Simulation summary

1. isolated neutral Ta–Pb diatomic system, spin treatment: unrestricted, state: lowest found: scalar-relativistic r²SCAN total spin squared ⟨S²⟩ at an interatomic distance of 1.6 Å 3.81, total spin squared ⟨S²⟩ at an interatomic distance of 1.8 Å 1.19, total spin squared ⟨S²⟩ at an interatomic distance of 2 Å 1.33, total spin squared ⟨S²⟩ at an interatomic distance of 2.2 Å 1.32, total spin squared ⟨S²⟩ at an interatomic distance of 2.4 Å 3.84